Calculated properties

Crystal; System; Functional; Remark; Result
bare anatase TiO2(101); ordered monolayer of the carboxylic acid C7HF5O2 (R-COOH → RCOO* + H*, R = pentafluorophenyl, H* on a surface anion), 3.45 molecules per nm², 2 per cell; rev-vdW-DF2; -; "mean number of bonds to the surface 1.5 per molecule; mean bond length from the molecule's O to the surface's Ti 2.05 Å"
bare rutile SnO2(110); ordered monolayer of the carboxylic acid C13H10O2 (R-COOH → RCOO* + H*, R = biphenyl-4-yl, H* on a surface anion), 2.33 molecules per square nanometre, with 1 in the computational cell; rev-vdW-DF2; sensitive to the slab's thickness; "mean number of bonds to the surface 2 per molecule; mean bond length from the molecule's O to the surface's Sn 2.19 Å"
adsorbate-free Pd(111) surface; ordered monolayer of the carboxylic acid C7H6O2 (R-COOH → RCOO* + ½ H2, R = phenyl), 4.36 molecules per square nanometre, with 2 in the computational cell; rev-vdW-DF2; r2SCAN+rVV10's magnetism here may be an artefact; "mean number of bonds to the surface 2 per molecule; mean bond length from the molecule's O to the surface's Pd 2.10 Å"
adsorbate-free Ir(111) surface; ordered monolayer of the phosphonic acid C6H7O3P (R-PO(OH)2 → RPO3H* + ½ H2, R = phenyl), 4.49 molecules per square nanometre, with 2 in the computational cell; rev-vdW-DF2; -; "mean number of bonds to the surface 2 per molecule; mean bond length from the molecule's O to the surface's Ir 2.17 Å"
uncovered β-Mo2N (001) surface; ordered monolayer of the carboxylic acid C7H6O2 (R-COOH → RCOO* + ½ H2, R = phenyl), 3.69 molecules per square nanometre, with 2 in the computational cell; rev-vdW-DF2; r2SCAN+rVV10's magnetism here may be an artefact; "mean number of bonds to the surface 2 per molecule; mean bond length from the molecule's O to the surface's Mo 2.10 Å"
bare wurtzite ZnO(10-10); ordered monolayer of C6H6O (R-OH → RO* + H*, R = phenyl, H* on a surface anion), 2.98 molecules per nm², 1 per cell; rev-vdW-DF2; -; "mean number of bonds to the surface 2 per molecule; bond length from the molecule's O to the surface's Zn 2.00 Å; bond length from the molecule's C to the surface's Zn 2.24 Å"